ordered InP₀.₂₅Sb₀.₇₅ (No. 156) by LDA+SOC → density of states within about 0.2 eV of the Fermi energy 0.058 states/eV per atom